Task: estimate the r2SCAN result for a substitutionally disordered alloy of GaP1−xAsx (x = 0.509) (F-43m).
Answer: mixing energy 6.1 meV/atom, alloy interaction parameter 0.049 eV per shared site, density ρ 4.76 g/cm^3 and relative volume deviation from Vegard's law -0.1 %